DFT results

Calculations on the Mg$_\text{i}$ defect in MgCa$_5$Te$_6$ (C2/m, monoclinic) with HSE06 (remark: further charges may be stable) yield a (2+/+) charge transition level above the VBM of 1.43 eV, a (2+/+) charge transition level below the CBM of 0.94 eV, a (+/0) charge transition level above the VBM of 2.21 eV and a (+/0) charge transition level below the CBM of 0.17 eV.

With r2SCAN, we obtain for an O$_\text{C}$-B$_\text{Si}$ pair in 4H-silicon carbide (remark: B_Si–O_C(-1) may not be converged; at or just beyond a band edge in HSE06) a (0/-) charge transition level above the VBM of 2.76 eV.

Calculations on a (01$\bar{1}$) slab of beta-bismuth tantalate (terminated by O over O and TaO) with r2SCAN yield an occupied surface-state level above the bulk VBM of 0.15 eV and an average surface stress (f$_{xx}$ + f$_{yy}$)/2 (positive in tension) of -0.5 N/m.

With r2SCAN, we obtain for LiCsCN$_2$ (P2/c, monoclinic) an energy above the convex hull of 51 meV/atom, a cohesive energy E$_c$ of 4.50 eV/atom and a density of 3.70 g/cm^3.

Calculations on a (001) slab of iron(III) selenate (P2$_1$/c, monoclinic) (terminated by O over O and 2 O, from the bulk band edges) with r2SCAN+U yield a CBM depth below vacuum of 6.30 eV.

Calculations on a random substitutional alloy of Cu$_3$Sb$_{0.625}$As$_{0.375}$S$_4$ (I$\bar{4}$2m, tetragonal) with r2SCAN yield an average nearest-neighbor distance d(Sb–S) of 2.43 Å and an average nearest-neighbor distance d(As–S) of 2.28 Å.

With r2SCAN, we obtain for a neutral O vacancy in Gd2BiO2 (I4/mmm) (O-rich) an unrelaxed formation energy E$_f$ of 6.43 eV and a change in total magnetization of 0.0 Bohr magnetons.

With r2SCAN with HSE06 band edges, we obtain for the P$_\text{In}$ defect in AlInP$_2$ (P$\bar{4}$m2, tetragonal) a ZPL (h⁺ capture at q = 0) of 1.30 eV, an E$_{rel}$ (h⁺ capture at q = 0) of 0.20 eV, a mean energy of the phonons coupled to hole capture by a centre of charge 0 of 36 meV, a S (Huang–Rhys, lower bound) for h⁺ capture at q = 0 of 5.5, a classical barrier for nonradiative hole capture in charge state 0 of 1.51 eV and a PL peak position for radiative hole capture by the 0 charge state of 1.10 eV.

Calculations on the Cl$_\text{O}$ defect in PbAs$_2$O$_6$ (P$\bar{3}$1m, trigonal) (in the growth that favours it most) with r2SCAN with HSE06 band edges (remark: further charges may be stable) yield a defect formation energy E^f for a mid-gap Fermi level of 2.40 eV.

Calculations on the H$_\text{i}$ defect in TaAg$_3$S$_4$ (P$\bar{4}$3m, cubic) (in the growth that favours it most) with r2SCAN+rVV10 with HSE06 band edges (remark: further charges may be stable) yield a defect formation energy E^f for a mid-gap Fermi level of 2.35 eV.

Calculations on a random substitutional alloy of In$_{0.756}$Al$_{0.244}$As (F$\bar{4}$3m, cubic) with r2SCAN+rVV10 yield an average volume per atom of 26.7 A^3/atom.

Calculations on the Li$_\text{Zn}$ defect in BeZn$_3$Se$_4$ (P$\bar{4}$3m, cubic) (in the growth that favours it most) with r2SCAN with HSE06 band edges (remark: further charges may be stable) yield a defect formation energy E^f for a mid-gap Fermi level of -0.23 eV.

Calculations on the F$_\text{O}$ defect in double perovskite WCaSr$_2$O$_6$ (P2$_1$/c, monoclinic) (site 4e at 0.27 0.73 0.45) with r2SCAN with HSE06 band edges (remark: further charges may be stable) yield a ZPL (h⁺ capture at q = 0) of 3.74 eV, an E$_{rel}$ (h⁺ capture at q = 0) of 1.10 eV, a mean energy of the phonons coupled to hole capture by a centre of charge 0 of 78 meV, a S (Huang–Rhys, lower bound) for h⁺ capture at q = 0 of 14.1, a classical barrier for nonradiative hole capture in charge state 0 of 1.58 eV and a PL peak position for radiative hole capture by the 0 charge state of 2.64 eV.

Calculations on Zr on Sm's site in BaSm2PtO5 (P4/mbm) with r2SCAN with HSE06 band edges (remark: 4f levels left out) yield a (+/0) charge transition level above the VBM of 2.62 eV and a (+/0) charge transition level below the CBM of 1.28 eV.

Calculations on C on Al's site next to C on Al's site in alpha-Al2O3 (R-3c) with r2SCAN (remark: C_Al–C_Al(-4) may not be converged) yield a (2-/4-) charge transition level above the VBM of 5.19 eV.

Calculations on the V$_\text{N}$ defect in Al$_2$C$_3$N$_6$ (R$\bar{3}$c, rhombohedral) with r2SCAN with HSE06 band edges (remark: further charges may be stable) yield a ZPL (h⁺ capture at q = 0) of 3.19 eV, an E$_{rel}$ (h⁺ capture at q = 0) of 1.38 eV, a mean energy of the phonons coupled to hole capture by a centre of charge 0 of 115 meV, a classical barrier for nonradiative hole capture in charge state 0 of 0.59 eV, a PL peak position for radiative hole capture by the 0 charge state of 1.80 eV and a PL FWHM (300 K, hole capture, initial charge 0) of 0.95 eV.